Simulation summary

At the DFT (PBEsol) level, the [0001] step on the (10-10) surface of hexagonal cobalt (#194) (vicinal surface: (4-1-30), unreconstructed, step height: one layer, terrace width: 8.6 Å, terrace termination: short d_12, edge termination: 2nd lowest PBEsol energy, min. CN: 5 (Co)) shows a drop in ledge energy per repeat length on geometry optimization of 131 meV, a number of missing neighbors within 2.92 Å per step period, in excess of those of the terraces of 5, a unit cell length along the step edge of 3.96 Å and a ledge height of 2.13 Å.
At the hybrid DFT (HSE06) level, interstitial vanadium (V, which isn't a vacancy) in rutile SnO2 (P42/mnm) (in the lowest form on its migration path) (remark: not checked against measurements) shows an Ω_rel for q = +4 with E_F at the valence-band maximum of 12.0 Å³ and a relaxation volume (charge state +4, electron reservoir at the CBM) of 47.2 Å³.
At the rev-vdW-DF2 level, the band of the Mo-Cl stretch of Cl bonded to Mo and W (one mode per cell) at the reacting site after the step MoCl4* → MoCl3* + Cl* (earlier: MoCl5 dissociates at its bond to Cl) on uncovered (110) face of tungsten (cell covering 1.1 square nanometres) (remark: not checked against measurements; the product may have lower forms) shows a per-cell infrared absorption intensity for light polarized normal to the surface of 2.0 km/mol.
According to DFT (r2SCAN), Co occupying Si sites at the coincidence-lattice interface of tetragonal MoSi2(110) against Ti-terminated TiN(111) (solute on the most compressed Si site, one per 0.71 nm², 4:9 cell match, 0.1° rotation, TiN strain 0.9% and 0.6%) (remark: not checked against measurements; an idealized interface, with no sites tried inside the TiN) has a segregation energy E_seg (zero: solute substituting in bulk MoSi2, negative: bound) of -0.57 eV.